DFT results

[r²SCAN+U+rVV10] NaFe2I8 in C2/m: abs(m_spin) on Fe (SOC) = 3.78 μB